DFT results

1. RbNaTcO4 (No. 82): DFT (r2SCAN) m*_DOS (electrons) 2.3 m₀, conduction band effective density of states Nc at room temperature 8.9e+19 cm^-3, energy difference from the first conduction band to the next with the same spin 1.78 eV, separation between the spin-up and spin-down conduction band minima 0.40 eV, mh 14 m₀, hole density-of-states effective mass 10 m₀
2. Nb5Ga2Ge (No. 140): DFT (r2SCAN) interband imaginary permittivity ε″ at 0.5 eV 74, interband imaginary permittivity ε″ at 0.75 eV 45, interband imaginary permittivity ε″ at 1 eV 39, interband imaginary permittivity ε″ at 1.25 eV 31, interband imaginary permittivity ε″ at 1.5 eV 26, interband imaginary permittivity ε″ at 2 eV 25
3. Sr2GaTaO6 (No. 87): r²SCAN shifted to the HSE06 gap static refractive index n(0) 1.99, optical dielectric constant 3.96, refractive index at a wavelength of 589 nm 2.03, long-wavelength birefringence 0.007, Δn at 589 nm 0.007, Abbe number (νd) 41
4. C8H8CuN14O4 (No. 14): r²SCAN+rVV10 shifted to the HSE06 gap principal refractive index at 589 nm (axis inclined 49° to c) 1.48, refractive index for 589 nm light polarised parallel to the b-axis 1.76, 589 nm refractive index along an indicatrix axis inclined at 37° to a 1.85